{"compound": "Mg5Zn2", "space_group": "C2/c, No. 15", "method": "DFT-r2SCAN", "calculated band gap [eV]": 0.00}
{"compound": "SrAl2O(BO3)2", "space_group": "R32, No. 155", "method": "DFT-r2SCAN", "gap slope with pressure [meV/GPa]": 34.0, "calculated gap slope with log volume [eV]": -3.46, "calculated least direct gap slope with log volume [eV]": -3.54, "hydrostatic bulk modulus [GPa]": 102}
{"compound": "LaMgNi8B2", "space_group": "P6/mmm, No. 191", "method": "DFT-r2SCAN", "formation energy [eV per atom]": -0.34}
{"compound": "quadruple perovskite YCu3Mn4O12", "method": "r2SCAN+U", "interband ε2 (3 eV)": 6.0, "interband ε2 (5 eV)": 6.3}
{"compound": "Ba12Ga3O4", "space_group": "Im-3, No. 204", "method": "r2SCAN+rVV10", "states at the Fermi level per eV per atom of its element (Ba 5d)": 0.32, "states at the Fermi level per eV per atom of its element (Ga 4s)": 0.008, "states at the Fermi level per eV per atom of its element (Ga 4p)": 1.20, "states at the Fermi level per eV per atom of its element (O 2p)": 0.011}
{"compound": "La6Ge2AsS3", "space_group": "C2/m, No. 12", "method": "r2SCAN+rVV10", "volume [Å³ per atom]": 28.0}
{"compound": "ScCo4Sn2Ge4", "space_group": "I-42m, No. 121", "method": "DFT-r2SCAN", "field gradient Vzz (Sc) [×10²¹ V/m²]": 2.22, "field gradient's asymmetry (Sc)": 0.00, "quadrupole coupling size (Sc) [MHz]": 11.8, "highest NQR line (Sc) [MHz]": 2.53, "field gradient Vzz (Co) [×10²¹ V/m²]": -2.32, "field gradient's asymmetry (Co)": 0.41}
{"compound": "ZrPt9Sn2", "space_group": "P4/mmm", "method": "DFT-r2SCAN", "colour CIELAB (L*)": 82, "colour CIELAB (a*)": -1, "colour CIELAB (b*)": 1, "colour CIELAB (C*)": 1}
{"compound": "Ba3InP3", "space_group": "Cmce, No. 64", "method": "r2SCAN+rVV10", "elastic constant (C44) [GPa]": 20.6, "elastic constant (C55) [GPa]": 14.5, "elastic constant (C66) [GPa]": 14.2}
{"compound": "C12H9ClN4Pt", "space_group": "C2/c, No. 15", "method": "r2SCAN+rVV10", "formation energy [eV per atom]": 0.03}
{"compound": "NaSbP2S6", "space_group": "P21", "method": "r2SCAN with spin–orbit coupling", "r2SCAN gap with the coupling [eV]": 2.34}
{"compound": "C11H18O3S2", "space_group": "P21", "method": "r2SCAN+rVV10 shifted to the HSE06 gap", "refractive index at 589 nm (at 19° from c)": 1.68, "refractive index at 589 nm (along b)": 1.69, "refractive index at 589 nm (at 29° from a)": 1.71}